Computed values

compound  symmetry  method  mixing energy relative to CdHg2ZnTe4 and CdHg2ZnS4 in the Amm2 structure [meV atom⁻¹]
ZnHg2CdTe3S  Pm, No. 6  HSE06  33.40